First-principles data

1. Al2 Hg1 S4 [Fd-3m]: an optimally tuned hybrid (PBE-based, with a spin-orbit correction) theoretical excess of the least direct gap over the band gap, by the optimally tuned hybrid 0.00 eV
2. Pr1 Pt1 [Pnma], (1 1 0) slab: RPA, on RPBE's structures adsorption energy of CO in the RPA -0.96 eV
3. Ca1 Mg1 O6 Sr1 Te1 [Pc]: r²SCAN volume 12 Å³ per atom
4. Al4 B9 Sc6 [P3m1]: r²SCAN theoretical band gap 0.0 eV
5. Au1 Ga1 O2 [R-3m], start: HSE06: G₀W₀@HSE06 least direct gap by G0W0 from HSE06 3.21 eV, excess of the least direct gap over the band gap by G0W0 from HSE06 1.76 eV
6. Cu1 Ga1 Hg2 S4 [I-42m], (0 0 1) slab: r²SCAN ionization potential 5.1 eV
7. Ba2ZnMoO6 [Fm-3m]: HSE theoretical band gap 3.6 eV
8. bismuth triborate [C2]: a fit to the RPA's screening (on r2SCAN's bands) inverse range of the screening 1.40 Å⁻¹
9. Pt1 Si2 [Fm-3m]: RPBE (remark: on (111)) potential of zero charge in RPBE -0.34 V, double layer's capacitance in RPBE 14.9 μF/cm²
10. C18 In1 Si17 Ta36 [R3m], (10-14) slab: r²SCAN surface energy 2.5 J/m²
11. NaGaGe [P4/nmm]: r2SCAN+rVV10 net magnetic moment 0.0 μB per atom
12. Li1 O13 Sn3 Ta1 Zr2 [P21], H_i: the study of a defect (r2SCAN, against HSE06's band edges, with one trapped carrier's self-interaction removed) defect's formation energy in mid-gap, under the growth that favours it -0.20 eV